When InAl2P2As (#156) is calculated with DFT-HSE06, the computed lowest direct band-gap energy E_dir is 1.923 eV. Experimentally, W (Im-3m) has a bulk modulus of 300 GPa (bcc, single crystal, 298 K, derived from measured single-crystal elastic constants). When W is calculated with PET-OMAD-S (machine-learned potential), the bulk modulus B_0 is 295 GPa. When RuIrGeSi (#99) is calculated with DFT (LDA), the density of states N(E) averaged over approximately E_F ± 0.2 eV is 0.475 states/eV per atom and the Fermi velocity averaged over the Fermi surface is 4.987 10⁵ m/s. Experiment gives unstrained CdTe (F-43m) a band gap of 1.45 eV (298 K). When CdTe (+2.4% biaxial strain in the (001) plane, other dimensions held) is calculated with DFT-PBEsol, the computed band gap E_g is 0.5 eV. We ran DFT-PBEsol on TaSiC2 (P3m1) and found that its bulk modulus B_0 is 215 GPa. We ran TPSS on AlB3N4 (#215) and found that its formation energy from the elements is -1.0 eV/atom. When GaAl3N4 (#156) is calculated with DFT-PBEsol, the harmonic average of the effective mass of holes over crystal directions is 0.710 m_e. We ran DFT (LDA) on IrPtSi2 (#123) and found that its density of states N(E) averaged over approximately E_F ± 0.2 eV is 0.645 states/eV per atom and its Fermi velocity averaged over the Fermi surface is 5.767 10⁵ m/s.